Computed values

Formula & Space group & Functional & B0 [GPa] \\
\hline
K3LiGeO4 & P2_1/c & r2SCAN & 38 \\
MgFeScO4 & P4_122 & r²SCAN+U & 173 \\
OsTc7N4 & P6_3/mmc & r2SCAN & 374 \\
TiZn2Sn & P4/mmm & r2SCAN & 106 \\
Mg3NiO4 & P4/mmm & r²SCAN+U & 175 \\
β-Nb2C & - & r2SCAN & 251 \\
Mg2Ni4SnSb & P4/mmm & r2SCAN & 129 \\
KAu8Ga14 & I4mm & r²SCAN+rVV10 & 86 \\
Sc2Sb & P4/nmm & r²SCAN+rVV10 & 79 \\
Fe3Co4 & I4/mmm & r2SCAN & 203 \\
rocksalt SnP & Fm-3m & PBEsol & 84 \\
LiBa2GaP2Se & I-4m2 & r2SCAN & 51 \\
BaSbSe2F & Pmn21 & r²SCAN+rVV10 & 34 \\
Pb5Bi2Te8 & C2/m & r²SCAN+rVV10 & 42 \\
Fe2OsBe2Si3 & P4/mmm & r2SCAN & 216 \\
Mg3ZnO4 & Cm & r²SCAN+rVV10 & 131 \\